We ran hybrid DFT (HSE06) on the (100) surface of GdFeO3-type RhBiO3 (terminated by 2 O over Bi, from the bulk band edges) and found that its ionization potential (IP) is 5.65 eV.
We ran r2SCAN+rVV10 on the (100) surface of K2Mg(CO3)2·4H2O (space group P21/c, No. 14) (terminated by H over O, from the bulk band edges) and found that its ionization potential (IP) is 5.80 eV.
When the (20-1) surface of α-triphosphorus pentanitride (space group C2/c, No. 15) (terminated by a half layer of P over P and N, from the bulk band edges) is calculated with hybrid DFT (HSE06), the ionization potential (IP) is 7.08 eV.
We ran hybrid DFT (HSE06) on the (110) surface of MnV2O4 (space group I41/a) (ending in half a plane of Mn over 2 O, from the bulk band edges) and found that its ionization potential (IP) is 4.94 eV.
We ran DFT (r2SCAN) on the (110) surface of SiO2 (space group I-43m) (ending in half a plane of O over 2 Si, from the bulk band edges) and found that its ionization potential (IP) is 10.76 eV. Experiment gives SiO2 (amorphous) an ionisation energy of 9.4 eV.
When the (01-18) surface of TeSe2 (space group R-3m, No. 166) (terminated by Se over Te, from the bulk band edges) is calculated with r2SCAN+rVV10, the ionization potential (IP) is 5.16 eV.
We ran hybrid DFT (HSE06) on the (101) surface of scheelite lutetium orthovanadate (terminated by Lu over O, from the bulk band edges) and found that its ionization potential (IP) is 7.05 eV.
When the (110) surface of andalusite-type Al2GeO5 (terminated by 2 O over a half layer of Al2Ge2O2 and O, from the bulk band edges) is calculated with hybrid DFT (HSE06), the ionization potential (IP) is 10.41 eV.
We ran hybrid DFT (HSE06) on the (110) surface of stannite Cu2MnSnSe4 (space group I-42m) (ending in MnSnSe2 over Cu2Se2, from the bulk band edges) and found that its ionization potential (IP) is 5.48 eV.
When the (110) surface of Ca2Mn3O8 (space group C2/m) (ending in O over O and Ca, from the bulk band edges) is calculated with hybrid DFT (HSE06), the ionization potential (IP) is 6.74 eV.
We ran hybrid DFT (HSE06) on the (100) surface of SnZr3O8 (space group P-43m, No. 215) (terminated by 2 O over ZrSn, from the bulk band edges) and found that its ionization potential (IP) is 8.60 eV.
When the (20-1) surface of Tl2Sn2S3 (space group C2/c) (ending in TlSnS over S, from the bulk band edges) is calculated with hybrid DFT (HSE06), the ionization potential (IP) is 4.63 eV.
We ran hybrid DFT (HSE06) on the (10-10) surface of HgO (mercuric oxide) (space group P3221, No. 154) (terminated by O over Hg, from the bulk band edges) and found that its ionization potential (IP) is 7.21 eV.
We ran r2SCAN+rVV10 on the (11-20) surface of C8H2Mn2O6 (space group R-3, No. 148) (terminated by Mn over O, from the bulk band edges) and found that its ionization potential (IP) is 4.86 eV.
When the (010) surface of UO2(IO3)2 (uranyl iodate) (space group P21/c, No. 14) (terminated by O over I, from the bulk band edges) is calculated with hybrid DFT (HSE06), the ionization potential (IP) is 8.80 eV.
We ran r2SCAN+rVV10 on the (001) surface of USb2O6 (space group C2/m, No. 12) (terminated by O over Sb, from the bulk band edges) and found that its ionization potential (IP) is 5.87 eV.